Calculated properties

| formula | symmetry | functional | remark | magnetic moment per atom [μB per atom] |
|---|---|---|---|---|
| CuHf2Si2 | C2/m | r2SCAN | - | 0.00 |
| SnYLi | P-62m | r2SCAN | - | 0.00 |
| Nb4Ti3Ba8O24 | P3m1 | r2SCAN | - | 0.00 |
| Pd2SeS | P42 | r2SCAN | - | 0.00 |
| ReNb8 | I4/mmm | r2SCAN | - | 0.00 |
| Ta3B2 | P4/mbm | r2SCAN | - | 0.00 |
| ZrBiO4 | P-1 | r2SCAN | - | 0.00 |
| calcite calcium carbonate | R-3c | r2SCAN | - | 0.00 |
| Ta7AlN8 | Fm-3m | r2SCAN | - | 0.00 |
| CuY5Te4 | I4/m | r2SCAN | - | 0.00 |
| alarsite (aluminum arsenate) | - | r²SCAN+rVV10 | - | 0.00 |
| Sc5SiSe4 | I4/m | PBEsol | - | 0.00 |
| Tb2SeS2 | Pnma | HSEsol | 4f moments left out | 0.00 |
| SrSnI4 | C2/m | HSE06 | - | 0.00 |
| LiYSiO4 | P21/c | r2SCAN | - | 0.00 |
| PdTiY | P4/nmm | r2SCAN | - | 0.00 |
| AuLaO | P4/nmm | r2SCAN | - | 0.00 |
| Sc3Ir3GaGe2 | P-62m | r2SCAN | - | 0.00 |
| K2Sn3O7 | Pnma | r2SCAN | - | 0.00 |
| Zn4CdSe5 | I-4 | HSEsol | - | 0.00 |
| h-Al2Ti | - | r2SCAN | - | 0.00 |
| BiK5O5 | C2 | r2SCAN | - | 0.00 |
| Zn2SrAs2 | P-3m1 | r2SCAN | - | 0.00 |
| Mg3Au2Ga | P-3m1 | r2SCAN | - | 0.00 |
| Zn3SeS2 | Cc | HSE06 | - | 0.00 |
| HgCu2SiTe2Se2 | Fmm2 | r²SCANh | - | 0.00 |
| BaOsSi | P4/nmm | vdW-DF3-opt2 | - | 0.00 |
| Ga2Ac2Te | R-3m | rev-vdW-DF2 | - | 0.00 |
| VSnO4 | C2/m | r2SCAN | - | 0.17 |
| Cd2Zr4O | C2/m | r2SCAN | - | 0.00 |
| La5Sb3 | P63/mcm | r2SCAN | the magnetic order is undecided | 0.22 |
| Ru2Tm3Ge3 | Cmcm | PBEsol | 4f moments left out | 0.00 |